* Be2Al3As3I4 (C2221), (010) surface: r2SCAN+rVV10 depth of the valence band maximum below the vacuum level in semilocal DFT 5.27 eV, electron affinity χ from a semilocal functional 3.08 eV
* Tl2SrXeS2 (R-3m), (0001) facet: r2SCAN+rVV10 depth of the valence band maximum below the vacuum level in semilocal DFT 4.63 eV, electron affinity χ from a semilocal functional 2.25 eV
* Si(BO3)Cl (Cc), (010) facet: r2SCAN+rVV10 depth of the valence band maximum below the vacuum level in semilocal DFT 8.48 eV, electron affinity χ from a semilocal functional 1.73 eV
* PIBr4 (R-3m), (0001) facet: r2SCAN+rVV10 depth of the valence band maximum below the vacuum level in semilocal DFT 6.31 eV, electron affinity χ from a semilocal functional 4.93 eV
* MgGa2S4 (P-3m1), (0001) surface: r2SCAN+rVV10 depth of the valence band maximum below the vacuum level in semilocal DFT 5.85 eV, electron affinity χ from a semilocal functional 4.03 eV
* uranyl bromide (Pmna), (010) facet: r2SCAN+rVV10 depth of the valence band maximum below the vacuum level in semilocal DFT 7.81 eV, electron affinity χ from a semilocal functional 5.86 eV
* Si7P6S2 (P2/m), (100) facet: DFT (r2SCAN) depth of the valence band maximum below the vacuum level in semilocal DFT 5.82 eV, electron affinity χ from a semilocal functional 4.64 eV
* lead titanium tin oxide Pb2Ti7SnO20 (Cmm2), (110) facet, against: water: r2SCAN+rVV10 depth of the valence band maximum below the vacuum level in semilocal DFT 7.65 eV, electron affinity χ from a semilocal functional 6.09 eV, band-edge margin for H₂ production at pH 7 with no hybrid-functional correction -2.06 eV, semilocal DFT driving force for water oxidation at pH 7 2.39 eV, minimum band-edge margin for straddling the water redox potentials at neutral pH at the semi-local level -2.06 eV
* thallium copper beryllium selenide TlCuBeSe2 (Cmme), (010) facet: r2SCAN+rVV10 depth of the valence band maximum below the vacuum level in semilocal DFT 3.59 eV, electron affinity χ from a semilocal functional 2.57 eV
* mercury vanadium oxide HgVO3 (P-1), (01-1) facet, atoms: as cut: r2SCAN+rVV10 depth of the valence band maximum below the vacuum level in semilocal DFT 8.28 eV, electron affinity χ from a semilocal functional 6.22 eV
* Tl2Ag2SiS4 (Ibam), (001) surface: r2SCAN+rVV10 depth of the valence band maximum below the vacuum level in semilocal DFT 4.51 eV, electron affinity χ from a semilocal functional 2.71 eV
* thallium(I) chloride (Pm-3m), (100) facet: r2SCAN+rVV10 depth of the valence band maximum below the vacuum level in semilocal DFT 4.93 eV, electron affinity χ from a semilocal functional 2.57 eV